Calculated properties

Formula, Case, Functional, Remark, Result
amorphous Al2O3 with 7.2 OH per nm², "Cl atom (bonded to Si; accepting 2 H bonds from O) of intact adsorbed SiH2Cl2, coverage 0.90 per nm²", r²SCAN on r²SCAN+rVV10 geometries, "one small patch, and a learned potential made the glass; the surface is metastable, as it has a lower form; a bond of the surface opens", "Bader charge on Cl in the ground state -0.76 e; final-state Bader charge of Cl, including the core-hole charge 0.00 e; ΔN_Bader of the adsorbate (core-hole state minus ground state, overestimates charge transfer) 0.13"
(101)-oriented α-cristobalite SiO2 with a single-silanol surface concentration of 4.9 × 10¹⁴ cm⁻², "Cl atom (bonded to Si; accepting an H bond from O; one of 2 alike) of intact adsorbed SiCl2, surface concentration Γ = 0.61 nm⁻²", r²SCAN on r²SCAN+rVV10 geometries, "at best metastable, as a reacted form is lower", "Bader charge on Cl in the ground state -0.75 e; final-state Bader charge of Cl, including the core-hole charge 0.01 e; ΔN_Bader of the adsorbate (core-hole state minus ground state, overestimates charge transfer) 0.10"
bare Si(100) in the p(2×2) buckled-dimer reconstruction, "Cl atom (bonded to Si; Cl-Si 2.26 Å) of intact adsorbed Si2Cl6, surface concentration Γ = 0.85 nm⁻²", r²SCAN on r²SCAN+rVV10 geometries, "at best metastable, as a reacted form is lower", "Bader charge on Cl in the ground state -0.74 e; final-state Bader charge of Cl, including the core-hole charge -0.06 e; ΔN_Bader of the adsorbate (core-hole state minus ground state, overestimates charge transfer) 0.38"
Mo(110) with half a monolayer of O adsorbed at three-fold hollows in a (2×1) pattern, "Cl atom (in Cl2HSi; bonded to Si; one of 2 alike) of reacted SiHCl3 (split into Cl2HSi (on O) and Cl (on Mo)), surface concentration Γ = 0.89 nm⁻²", r²SCAN on r²SCAN+rVV10 geometries, other products may be lower, "Bader charge on Cl in the ground state -0.74 e; final-state Bader charge of Cl, including the core-hole charge -0.03 e; ΔN_Bader of the adsorbate (core-hole state minus ground state, overestimates charge transfer) 0.36; spread of the Cl 2p3/2 initial-state shifts across like atoms (highest minus lowest) 0.06 eV"